{"compound": "one added water molecule (whole or as two hydroxyls) in amorphous Ga2O3", "system": "at a site beside a void where it rests at charge 0 as two hydroxyls, with O bonded to Ga at 1.82 Å, Ga at 2.08 Å, and O bonded to Ga at 1.88 Å, Ga at 1.98 Å", "method": "DFT-HSE06", "remark": "a learned potential made the glass; not checked against measurements, and a related check on crystals missed; one site in one model", "E(2 OH) − E(intact molecule) [eV]": -0.39}